{"compound": "isolated system of one neutral neon atom and one neutral sodium atom", "system": "collision treated classically, repulsive wall only, lowest state found, as a function of relative translational energy", "method": "scalar-relativistic MP2", "remark": "not checked against measurements", "momentum-transport cross section for collisions at 100 eV [Å²]": 2.27, "momentum-transport cross section for collisions at 300 eV [Å²]": 1.06, "momentum-transport cross section for collisions at 1000 eV [Å²]": 0.438, "momentum-transport cross section for collisions at 3000 eV [Å²]": 0.172}
{"compound": "isolated system of one neutral lithium atom and one neutral magnesium atom", "system": "collision treated classically, repulsive wall only, lowest state found, as a function of relative translational energy", "method": "scalar-relativistic MP2", "remark": "not checked against measurements", "momentum-transport cross section for collisions at 100 eV [Å²]": 1.31, "momentum-transport cross section for collisions at 300 eV [Å²]": 0.594, "momentum-transport cross section for collisions at 1000 eV [Å²]": 0.184, "momentum-transport cross section for collisions at 3000 eV [Å²]": 0.0557}